First-principles data

Q: What does r²SCAN ΔSCF on r²SCAN+rVV10 geometries give for a surface Al atom (bonded to F and 3 N; 1.8 Å below the adsorbate-free surface's top heavy atom; Al-F 1.80 Å, Al-N 1.88 Å) beside reacted HCl (split into Cl (on Al) and H (on F)) on AlN(0001), with three F for every four top Al atoms (coverage 1.00 per nm²) (remark: its lab check passed, but had no case like this; the slab has an unscreened polarization field; the slab's own field lowers the top's lines by roughly 0.55 eV against the substrate's; other products may be lower)?
A: The E_B(Al 2p3/2) − E_B(substrate Al 2p3/2) is 0.52 eV and the initial-state part of BE(Al 2p3/2) − BE(substrate Al 2p3/2) is 0.19 eV.

Task: estimate the PBEsol ΔSCF on r²SCAN+rVV10 geometries result for a surface Al atom (bonded to 4 O and F, and to O of the adsorbate; 1.7 Å below the adsorbate-free surface's top heavy atom) beside intact adsorbed HCOOH on F-terminated amorphous Al2O3 (7.2 F nm⁻²) (coverage 0.90 per nm²) (remark: its lab check passed, but had no case like this; one small patch, and a learned potential made the glass; the surface is metastable, as it has a lower form).
Answer: E_B(Al 2p3/2) − E_B(substrate Al 2p3/2) 0.70 eV